Simulation summary

[r2SCAN+rVV10] Bi4CaFr4Sr3 (P4/nmm, no. 129), (103)-oriented surface: surface energy σ = 0.40 J/m2
[r2SCAN+U] F8Mn3Pd (P2, no. 3), (110)-oriented surface: surface energy σ = 0.60 J/m2
[DFT (r2SCAN)] γ-N5P3, (001)-oriented surface (remark: may be polar): surface energy σ = 1.82 J/m2
[DFT (r2SCAN)] Hf2HgSiTa2 (F222, no. 22), (111)-oriented surface: surface energy σ = 1.98 J/m2
[DFT (r2SCAN)] MgO4Zn3 (Cm, no. 8), (10-1)-oriented surface: surface energy σ = 1.22 J/m2
[DFT (r2SCAN)] LuRu (Pm-3m, no. 221), (110)-oriented surface: surface energy σ = 1.88 J/m2
[DFT (r2SCAN)] Ca5P3 (C2/m), (110) surface: surface energy σ = 0.82 J/m2
[DFT (r2SCAN)] BCo6Si2 (P-62m, no. 189), (11-21)-oriented surface: surface energy σ = 2.25 J/m2